[r2SCAN+rVV10 on r2SCAN geometries] interstitial K in amorphous TeO₂, charge state +1, EF at midgap, averaged over the lowest-energy site of each cell (remark: not checked against measurements; a learned potential made the glass): solution energy relative to bulk K = -2.57 eV, solution energy relative to an isolated K atom = -3.49 eV
[PBEsol on r2SCAN geometries] an extra Mg atom in amorphous Hf41Si11N48, relaxed from the largest voids, mean over sites (remark: the same calculation in r2SCAN missed its lab check; a learned potential made the glass; single hops understate the barrier to diffusion): lowest single-hop migration barrier = 1.42 eV, solution energy at the transition state of the lowest-barrier hop (bulk Mg reference) = 1.60 eV
[HSE06-D3(BJ)//r2SCAN+rVV10 with a CCSD(T) cluster correction] amorphous SiO₂ with a surface OH concentration of 4.1 × 10¹⁴ cm⁻², etch step (*O)2SiF2 + HCl(g) + NH3(g) → (*O)SiClF2 + *OH + NH3(g) (HCl breaking the Si-O back bond, with NH3 as the proton's relay; once the site has reacted with 1 HF), at the Si atom initially bonded to two F (1.57, 1.58 Å) and two O (1.60, 1.61 Å), 1.61 Å bond cleaved, 1.45 nm² surface cell (remark: not checked against measurements; one patch of a glass that a learned potential made; one site of one small amorphous model; the product is barely a minimum; the surface is metastable, as it has a lower form): energy of reaction from infinitely separated reactants to surface-bound products prior to desorption = -0.49 eV, desorption energy of the gas-phase product = 0.52 eV
[r2SCAN+rVV10] glassy As₂Se₃, reaction As-As + HCl → As-Cl + H-As of one molecule with one As-As bond, at one 2.52 Å bond picked as typical, with the attacked As bonded to 2 Se and 1 As, and the leaving As to 2 Se and 1 As at angles of 93° and 106° to the bond, at the transition state (remark: a learned potential made the glass; other bonds change too; the highest of 4 saddles): Bader charge on the attacked As atom = 0.42 e, net atomic charge of the leaving As from Bader analysis = 0.43 e, partial charge (Bader) on the molecule's Cl = -0.64 e, AIM charge on the hydrogen atom being transferred = -0.13 e
[PBE0-D3(BJ) on r2SCAN+rVV10 geometries] glassy Y₂Si₂O₇, one triplet O2 molecule, guest in the most stable position of one cell, its centre 2.4 Å from the nearest atom of the empty glass, nearest guest–host pair O–Y at 2.65 Å (remark: not checked against measurements; a learned potential made the glass; the search can miss sites where the gas takes an electron or reacts): E(host + dissolved gas) − E(host) − E(free gas) = 0.23 eV
[r2SCAN on HSE06 geometries] HfO₂ (Pca2₁, No. 29), Si(Hf)–Ti(Hf) complex, charge +1, spin 1/2, about C1 symmetry, nucleus: Ti with 6 O at 1.84 to 2.24 Å, part of the defect, 5.13 Å from the atom with the most spin (remark: a lower, rearranged state exists; the electron may be partly the host's own): local spin population from Voronoi analysis = 0.000 electrons
[G0W0@ωB97X-D3(BJ)//ωB97X-D3(BJ)] gaseous LaCl3(NH3), name: amminetrichlorolanthanum (remark: not checked against measurements): binding energy of occupied level 1, counted from the highest, with levels of like energy grouped = 11.0 eV, binding energy of occupied level 2, counted from the highest, with levels of like energy grouped = 11.3 eV, binding energy of occupied level 3, counted from the highest, with levels of like energy grouped = 11.8 eV, binding energy of occupied level 4, counted from the highest, with levels of like energy grouped = 13.8 eV, binding energy of occupied level 5, counted from the highest, with levels of like energy grouped = 18.8 eV, binding energy of occupied level 6, counted from the highest, with levels of like energy grouped = 22.9 eV
[transition-state theory with Eckart tunneling on PW6B95-D3(BJ)//ωB97X-D3(BJ)] the gas-phase protolysis In(CH3)(NH2)2 + NH3 → In(NH2)3 + CH4 (remark: the same calculation in ωB97M-V missed its lab check on rates): log10(k∞/cm³ molecule⁻¹ s⁻¹) at 100 °C = -27.8, log10(k∞/cm³ molecule⁻¹ s⁻¹) at 200 °C = -25.0, log10(k∞/cm³ molecule⁻¹ s⁻¹) at 300 °C = -23.0, log10(k∞/cm³ molecule⁻¹ s⁻¹) at 400 °C = -21.6